crystal & symmetry & system & method & remark & E$_{surf}$ [J/m2] \\
\hline
(100)-oriented SnCu$_{2}$Sc$_{2}$ surface & P4/mbm & thickness t = 10.6 Å & r2SCAN+SOC & - & 1.52 \\
ScZr4In & Cmmm & (010) surface, 7.1 Å film & r2SCAN+SOC & doubtful: it includes the strain energy of another functional's geometry & 2.00 \\
(110)-oriented ZnW$_{2}$Ti$_{3}$ surface & P4/mmm & thickness t = 4.5 Å & PBEsol & - & 2.41 \\
(100)-oriented NiFeCaSi$_{2}$ surface & I$\bar{4}$m2 & thickness t = 5.8 Å & PET-OMat-S (machine-learned potential) & - & 1.57 \\
(110)-oriented Cu$_{5}$Co$_{2}$ surface & I4/mmm & thickness t = 8.8 Å & MACE-MPA-0 (machine-learned potential) & - & 1.67 \\
(110)-oriented anatase-type TaNO surface & - & thickness t = 9.7 Å & HSEsol+SOC & doubtful: it includes the strain energy of another functional's geometry & 1.97 \\
MoFe2Al & Fm-3m & (110) surface, 6.1 Å film & PBEsol & not the ground state & 2.62 \\
(010)-oriented gadolinium monosilicide surface & Pnma & thickness t = 7.7 Å & HISS & doubtful: it includes the strain energy of another functional's geometry & 1.09 \\
(001)-oriented In$_{6}$AuPd$_{5}$ surface & P2/m & thickness t = 14.0 Å & PBEsol & - & 0.88 \\
RbMnVBr6 & P312 & (11-20) surface, 10.0 Å film & PBEsol & - & 0.17 \\
(100)-oriented Nb$_{8}$Ta surface & I4/mmm & thickness t = 14.7 Å & SevenNet-l3i5 (machine-learned potential) & - & 2.20 \\
(010)-oriented Zn$_{3}$Ir$_{3}$Mg$_{2}$ surface & Amm2 & thickness t = 17.8 Å & HSE06 & doubtful: it includes the strain energy of another functional's geometry & 1.54 \\
(11$\bar{2}$0)-oriented AlZnCuCa surface & R3m & thickness t = 6.4 Å & r²SCAN & - & 1.13 \\
Zr2CuZn6 & P-3m1 & (10-10) surface, 9.3 Å film & BEEF-vdW & doubtful: it includes the strain energy of another functional's geometry & 1.36 \\
(100)-oriented Sn$_{2}$In$_{4}$Au$_{3}$ surface & I$\bar{4}$m2 & thickness t = 7.0 Å & vdW-DF & doubtful: it includes the strain energy of another functional's geometry & 0.46 \\
Ba2CuP2O8 & C2/m & (001) surface, 6.6 Å film & PBEsol & not the ground state & 0.32 \\
(110)-oriented Ag$_{2}$Au$_{3}$ surface & I4/mmm & thickness t = 8.1 Å & r2SCAN+SOC & doubtful: it includes the strain energy of another functional's geometry & 1.08 \\
Y3PtGa3Sn2 & P-62m & (10-10) surface, 18.8 Å film & r2SCAN+SOC & - & 0.72 \\
(101)-oriented Ta$_{2}$Ge surface & I4/mcm & thickness t = 10.0 Å & PET-OMat-S (machine-learned potential) & - & 1.97 \\
(001)-oriented HfAg$_{2}$BaSe$_{4}$ surface & I222 & thickness t = 8.5 Å & r²SCAN & - & 0.24 \\
(10$\bar{1}$0)-oriented Al$_{3}$AgY$_{3}$Ge$_{2}$ surface & P$\bar{6}$2m & thickness t = 18.1 Å & HSE06 & doubtful: it includes the strain energy of another functional's geometry & 1.12 \\
TaRhCoZn & F-43m & (110) surface, 4.2 Å film & optPBE-vdW & doubtful: it includes the strain energy of another functional's geometry & 1.88 \\
(001)-oriented MoTa$_{4}$ surface & I4/mmm & thickness t = 8.2 Å & HSEsol & doubtful: it includes the strain energy of another functional's geometry & 3.19 \\
(11$\bar{2}$0)-oriented HgSnS$_{2}$ surface & P$\bar{3}$m1 & thickness t = 3.6 Å & r²SCAN & - & 0.18 \\